With r²SCAN+rVV10, we obtain for monoclinic TiAsSe₄ (C2/m, no. 12) a R at λ = 450 nm of 34 %, a R at λ = 550 nm of 37 %, a R at λ = 633 nm of 38 % and a R at λ = 650 nm of 38 %.
Calculations on Y2MgNi3Ge4 (P-4m2) with r2SCAN meta-GGA yield a R at λ = 450 nm of 44 %, a R at λ = 550 nm of 45 %, a R at λ = 633 nm of 47 % and a R at λ = 650 nm of 48 %.
With r2SCAN meta-GGA, we obtain for rhombohedral ordered La₂ZnGa₀.₅Al₀.₅ (R3̄m, no. 166) a R at λ = 450 nm of 63 %, a R at λ = 550 nm of 61 %, a R at λ = 633 nm of 59 % and a R at λ = 650 nm of 59 %.
With r²SCAN+rVV10, we obtain for monoclinic La₆P₃TeS₂ (C2/m, no. 12) a R at λ = 450 nm of 27 %, a R at λ = 550 nm of 23 %, a R at λ = 633 nm of 15 % and a R at λ = 650 nm of 13 %.
Calculations on tetragonal RhVTa₂ (P4/mmm, no. 123) with r2SCAN meta-GGA yield a R at λ = 450 nm of 52 %, a R at λ = 550 nm of 61 %, a R at λ = 633 nm of 62 % and a R at λ = 650 nm of 62 %.
Calculations on tetragonal AuNiLaSi₂ (I4̄m2, no. 119) with r2SCAN meta-GGA yield a R at λ = 450 nm of 48 %, a R at λ = 550 nm of 44 %, a R at λ = 633 nm of 44 % and a R at λ = 650 nm of 44 %.
With r2SCAN meta-GGA, we obtain for orthorhombic Ga₃PdMg₂ (Pmm2, no. 25) a R at λ = 450 nm of 72 %, a R at λ = 550 nm of 74 %, a R at λ = 633 nm of 73 % and a R at λ = 650 nm of 73 %.
With r2SCAN meta-GGA, we obtain for tetragonal Rh₉VTa₂ (P4/mmm, no. 123) a R at λ = 450 nm of 65 %, a R at λ = 550 nm of 66 %, a R at λ = 633 nm of 65 % and a R at λ = 650 nm of 65 %.
With r2SCAN meta-GGA, we obtain for rhombohedral Sn₄PtPd₂ (R3̄m, no. 166) a R at λ = 450 nm of 62 %, a R at λ = 550 nm of 60 %, a R at λ = 633 nm of 57 % and a R at λ = 650 nm of 57 %.
Calculations on hexagonal ZnAuSr (P6̄m2, no. 187) with r2SCAN meta-GGA yield a R at λ = 450 nm of 59 %, a R at λ = 550 nm of 56 %, a R at λ = 633 nm of 54 % and a R at λ = 650 nm of 56 %.
With r²SCAN+U, we obtain for trigonal MoMn₂Sr₃O₉ (P3̄m1, no. 164) a R at λ = 450 nm of 17 %, a R at λ = 550 nm of 16 %, a R at λ = 633 nm of 22 % and a R at λ = 650 nm of 23 %.
Calculations on rhombohedral InPdRh₂Sc₄ (R3̄m, no. 166) with r2SCAN meta-GGA yield a R at λ = 450 nm of 33 %, a R at λ = 550 nm of 33 %, a R at λ = 633 nm of 39 % and a R at λ = 650 nm of 43 %.
With r2SCAN meta-GGA, we obtain for tetragonal InAu₂AgSr (I4̄m2, no. 119) a R at λ = 450 nm of 64 %, a R at λ = 550 nm of 67 %, a R at λ = 633 nm of 75 % and a R at λ = 650 nm of 74 %.
With r2SCAN meta-GGA, we obtain for Ru5Al4Sn (P4/mmm) a R at λ = 450 nm of 44 %, a R at λ = 550 nm of 34 %, a R at λ = 633 nm of 27 % and a R at λ = 650 nm of 28 %.
With r2SCAN meta-GGA, we obtain for Sc6Zn5Ga (Cmmm) a R at λ = 450 nm of 47 %, a R at λ = 550 nm of 50 %, a R at λ = 633 nm of 53 % and a R at λ = 650 nm of 53 %.
With r2SCAN meta-GGA, we obtain for Gd2Co7 (R-3m) a R at λ = 450 nm of 60 %, a R at λ = 550 nm of 58 %, a R at λ = 633 nm of 58 % and a R at λ = 650 nm of 59 %.
Calculations on orthorhombic Bi₃Sc₄Te (Cmmm, no. 65) with r²SCAN+rVV10 yield a R at λ = 450 nm of 44 %, a R at λ = 550 nm of 43 %, a R at λ = 633 nm of 42 % and a R at λ = 650 nm of 41 %.
With r2SCAN meta-GGA, we obtain for tetragonal ZnLaSi (I4̄m2, no. 119) a R at λ = 450 nm of 46 %, a R at λ = 550 nm of 46 %, a R at λ = 633 nm of 48 % and a R at λ = 650 nm of 49 %.
With r2SCAN meta-GGA, we obtain for rhombohedral Au₂AgTa (R3m, no. 160) a R at λ = 450 nm of 55 %, a R at λ = 550 nm of 69 %, a R at λ = 633 nm of 73 % and a R at λ = 650 nm of 74 %.
With r2SCAN meta-GGA, we obtain for tetragonal Ag₆BaGe₂ (P4/mmm, no. 123) a R at λ = 450 nm of 59 %, a R at λ = 550 nm of 62 %, a R at λ = 633 nm of 57 % and a R at λ = 650 nm of 57 %.
Calculations on orthorhombic In₃ZnNb₁₂ (Pmmm, no. 47) with r2SCAN meta-GGA yield a R at λ = 450 nm of 57 %, a R at λ = 550 nm of 58 %, a R at λ = 633 nm of 62 % and a R at λ = 650 nm of 63 %.
Calculations on monoclinic BiSb₂ (C2/m, no. 12) with r²SCAN+rVV10 yield a R at λ = 450 nm of 59 %, a R at λ = 550 nm of 54 %, a R at λ = 633 nm of 54 % and a R at λ = 650 nm of 53 %.
Calculations on Mg6PdAu (I4/mmm) with r2SCAN meta-GGA yield a R at λ = 450 nm of 77 %, a R at λ = 550 nm of 78 %, a R at λ = 633 nm of 79 % and a R at λ = 650 nm of 79 %.
Calculations on YZrAu4 (P4/mmm) with r2SCAN meta-GGA yield a R at λ = 450 nm of 49 %, a R at λ = 550 nm of 49 %, a R at λ = 633 nm of 52 % and a R at λ = 650 nm of 51 %.
Calculations on tetragonal AuCuYSi₂ (I4̄m2, no. 119) with r2SCAN meta-GGA yield a R at λ = 450 nm of 47 %, a R at λ = 550 nm of 45 %, a R at λ = 633 nm of 50 % and a R at λ = 650 nm of 51 %.
Calculations on tetragonal AlInAu (P4/nmm, no. 129) with r2SCAN meta-GGA yield a R at λ = 450 nm of 64 %, a R at λ = 550 nm of 47 %, a R at λ = 633 nm of 45 % and a R at λ = 650 nm of 49 %.
With r2SCAN meta-GGA, we obtain for monoclinic ZnHf₂Si (P2₁/m, no. 11) a R at λ = 450 nm of 40 %, a R at λ = 550 nm of 45 %, a R at λ = 633 nm of 46 % and a R at λ = 650 nm of 45 %.
With r2SCAN meta-GGA, we obtain for hexagonal Hf₃Sc (P6₃/mmc, no. 194) a R at λ = 450 nm of 53 %, a R at λ = 550 nm of 56 %, a R at λ = 633 nm of 48 % and a R at λ = 650 nm of 49 %.
Calculations on tetragonal AlPt₄Sc₂Si₃ (P4̄m2, no. 115) with r2SCAN meta-GGA yield a R at λ = 450 nm of 43 %, a R at λ = 550 nm of 44 %, a R at λ = 633 nm of 48 % and a R at λ = 650 nm of 48 %.
With r2SCAN meta-GGA, we obtain for orthorhombic In₆Mg₅Sr (Cmmm, no. 65) a R at λ = 450 nm of 74 %, a R at λ = 550 nm of 76 %, a R at λ = 633 nm of 80 % and a R at λ = 650 nm of 80 %.
With r2SCAN meta-GGA, we obtain for rhombohedral Cu₂PdRhSc₄ (R3̄m, no. 166) a R at λ = 450 nm of 26 %, a R at λ = 550 nm of 36 %, a R at λ = 633 nm of 50 % and a R at λ = 650 nm of 53 %.
Calculations on rhombohedral AlCu₂RhSc₄ (R3̄m, no. 166) with r2SCAN meta-GGA yield a R at λ = 450 nm of 43 %, a R at λ = 550 nm of 45 %, a R at λ = 633 nm of 49 % and a R at λ = 650 nm of 50 %.